| compound | symmetry | case | functional | remark | electron affinity [eV] |
|---|---|---|---|---|---|
| Li2Cu2TiS4 | I-42m | (001) surface, 11.2 Å film | r2SCAN | - | 2.02 |
| rhombohedral CaLaPTe | R3m, #160 | (11-20) facet, 10.8 Å film | HSE06 | - | 2.92 |
| monoclinic BeZnS2 | Cm, #8 | (010) facet, 7.2 Å film | HISS | - | 2.71 |
| monoclinic Cs4RhO4 | C2/m, #12 | (010) facet, 6.6 Å film | r²SCAN+D3(BJ)-ATM | - | 0.66 |
| trigonal Ga2Al2P3As | P3m1, #156 | (11-20) facet, 9.7 Å film | r2SCAN | - | 3.82 |
| WMoSe2Te2 | - | neutral W_Mo in a sheet, 36-atom cell | HISS | - | 3.71 |
| monoclinic Tl2ZrSe3 | P21/m, #11 | (010) facet, 4.0 Å film | r2SCAN | - | 3.64 |
| trigonal InAl3As4 | P3m1, #156 | (11-20) facet, 4.1 Å film | N12-SX | - | 3.24 |
| monoclinic VTaO4 | P21/c, #14 | (001) facet, 5.0 Å film | r2SCAN | - | 4.40 |
| GdVO4 | - | (100) film, about 7 Å thick | HISS | - | 3.68 |
| rhombohedral Hf2PtNiSi2 | R3m, #160 | (11-20) facet, 10.4 Å film | r²SCAN+rVV10 | - | 4.09 |
| trigonal SrZnBiH | P3m1, #156 | (11-20) facet, 13.5 Å film | BEEF-vdW | - | 3.27 |
| orthorhombic La2OS2 | Cmc21, #36 | (010) facet, 15.3 Å film | PBEsol | - | 2.87 |
| KCuSe | P63/mmc | (11-20) surface, 6.2 Å film | HSE12s | - | 2.29 |
| beta-AgGaO2 | - | (010) facet, 14.2 Å film | r²SCAN+rVV10+SOC | - | 5.36 |
| KNaGe2As2 | - | (11-20) film, about 8 Å thick, with Li for the outermost Na | HSE06 | doubtful: the cells may differ in a second way, such as a distortion that only some of them made, so their differences needn't come from the stated change | 2.09 |
| monoclinic SnPt2S2Se4 | C2/m, #12 | sheet, 2 layers | r²SCAN+D3(BJ) | - | 4.74 |
| AsP3 | - | Pb_As in a sheet, 1 in 12 | HSE06 | doubtful | 5.16 |
| ZrTiO4 | P-421m | (100) surface, 9.4 Å film | EV93 | - | 3.83 |
| SrAu2SiSe4 | I222 | (100) surface, 13.1 Å film | PBEsol+D3 | - | 3.65 |
| tetragonal Cd4ZnSeTe4 | I-4m2, #119 | (100) facet, 6.7 Å film | r2SCAN | - | 3.81 |
| RbLiPdF6 | P312 | (11-20) surface, 10.5 Å film | PBEsol | - | 7.30 |
| SrCaSn | - | (110) film, about 11 Å thick | LDA | - | 3.03 |
| orthorhombic ScInTe3 | Cmc21, #36 | sheet, 1 layer | HSE06 | - | 4.38 |